Simulation summary

trigonal Ti3SnSe6Te2 [P3m1], P = 4.5 GPa
functional: PBEsol+DMFT
largest lasting moment of a d shell in the paramagnet: 0.102 μB
largest instantaneous moment of a d shell: 1.518 μB
mass enhancement of the quasiparticles: 1.087

monoclinic Ni8Pt3Fe [P2/m], under biaxial strain of +3% in the (100) plane
functional: PBEsol+DMFT
largest lasting moment of a d shell in the paramagnet: 2.706 μB
largest instantaneous moment of a d shell: 2.897 μB

Ag2MnI6 [Fm-3m]
functional: PBEsol+DMFT
largest lasting moment of a d shell in the paramagnet: 3.681 μB
largest instantaneous moment of a d shell: 3.857 μB

monoclinic Al9Mn3Y [C2/m]
functional: PBEsol+DMFT
largest lasting moment of a d shell in the paramagnet: 0.900 μB
largest instantaneous moment of a d shell: 2.148 μB
mass enhancement of the quasiparticles: 1.688

tetragonal CuIrCoTi [P4222]
functional: PBEsol+DMFT
largest lasting moment of a d shell in the paramagnet: 0.526 μB
largest instantaneous moment of a d shell: 1.578 μB
mass enhancement of the quasiparticles: 1.575

rhombohedral CuFe3Si4 [R3]
functional: PBEsol+DMFT
largest lasting moment of a d shell in the paramagnet: 0.319 μB
largest instantaneous moment of a d shell: 1.613 μB
mass enhancement of the quasiparticles: 1.422

monoclinic Ru2Co5 [C2/m]
functional: PBEsol+DMFT
largest lasting moment of a d shell in the paramagnet: 0.476 μB
largest instantaneous moment of a d shell: 1.552 μB
mass enhancement of the quasiparticles: 1.646

tetragonal SnAuCo2 [P4/mmm], (100) in-plane biaxial strain of +2%, no out-of-plane cell relaxation
functional: PBEsol+DMFT
largest lasting moment of a d shell in the paramagnet: 0.724 μB
largest instantaneous moment of a d shell: 1.533 μB
mass enhancement of the quasiparticles: 2.266

orthorhombic Rh2Ta [Cmmm], under biaxial strain of -0.75% in the (100) plane
functional: PBEsol+DMFT
largest lasting moment of a d shell in the paramagnet: 0.043 μB
largest instantaneous moment of a d shell: 1.255 μB
mass enhancement of the quasiparticles: 1.088

tetragonal Ru2BaAsP [I4mm]
functional: PBEsol+DMFT
largest lasting moment of a d shell in the paramagnet: 0.031 μB
largest instantaneous moment of a d shell: 1.450 μB
mass enhancement of the quasiparticles: 1.109

B20 RuGe [P213]
functional: PBEsol+DMFT
largest lasting moment of a d shell in the paramagnet: 0.081 μB
largest instantaneous moment of a d shell: 1.468 μB

MnCu2 [Pnma]
functional: PBEsol+DMFT
largest lasting moment of a d shell in the paramagnet: 3.270 μB
largest instantaneous moment of a d shell: 3.470 μB

orthorhombic MoZr4CN4 [Imm2]
functional: PBEsol+DMFT
largest lasting moment of a d shell in the paramagnet: 0.216 μB
largest instantaneous moment of a d shell: 1.720 μB
mass enhancement of the quasiparticles: 1.101

tetragonal NiCuO2 [I4122]
functional: PBEsol+DMFT
largest lasting moment of a d shell in the paramagnet: 1.799 μB
largest instantaneous moment of a d shell: 1.855 μB

tetragonal GaFe8P4 [I4/m]
functional: PBEsol+DMFT
largest lasting moment of a d shell in the paramagnet: 1.071 μB
largest instantaneous moment of a d shell: 2.054 μB
mass enhancement of the quasiparticles: 2.049

tetragonal Mo3W4 [I4/mmm], -1% uniaxial deformation along [110]
functional: PBEsol+DMFT
largest lasting moment of a d shell in the paramagnet: 0.054 μB
largest instantaneous moment of a d shell: 1.731 μB
mass enhancement of the quasiparticles: 1.044

tetragonal Ga2Ir3Ti [P4/mmm], P = 5 GPa
functional: PBEsol+DMFT
largest lasting moment of a d shell in the paramagnet: 0.134 μB
largest instantaneous moment of a d shell: 1.548 μB
mass enhancement of the quasiparticles: 1.102

orthorhombic PtCoRhTa [Pmmm], +1% uniaxial deformation along [001]
functional: PBEsol+DMFT
largest lasting moment of a d shell in the paramagnet: 0.393 μB
largest instantaneous moment of a d shell: 1.489 μB
mass enhancement of the quasiparticles: 1.486

orthorhombic RuW [Pmma]
functional: PBEsol+DMFT
largest lasting moment of a d shell in the paramagnet: 0.058 μB
largest instantaneous moment of a d shell: 1.520 μB
mass enhancement of the quasiparticles: 1.071

hexagonal V2ScB6 [P63/mmc]
functional: PBEsol+DMFT
largest lasting moment of a d shell in the paramagnet: 0.192 μB
largest instantaneous moment of a d shell: 1.782 μB
mass enhancement of the quasiparticles: 1.179

tetragonal Sn2CoNiLa [P4/nmm]
functional: PBEsol+DMFT
largest lasting moment of a d shell in the paramagnet: 0.581 μB
largest instantaneous moment of a d shell: 1.499 μB
mass enhancement of the quasiparticles: 1.738

rhombohedral LaFeO3 [R-3c]
functional: PBEsol+DMFT
largest lasting moment of a d shell in the paramagnet: 4.638 μB
largest instantaneous moment of a d shell: 4.671 μB

cubic perovskite SrFeO3 [Pm-3m], +2% biaxial strain in the (111) plane
functional: PBEsol+DMFT
largest lasting moment of a d shell in the paramagnet: 3.750 μB
largest instantaneous moment of a d shell: 3.912 μB

rhombohedral Ti6CSb [R-3]
functional: PBEsol+DMFT
largest lasting moment of a d shell in the paramagnet: 0.121 μB
largest instantaneous moment of a d shell: 1.639 μB
mass enhancement of the quasiparticles: 1.203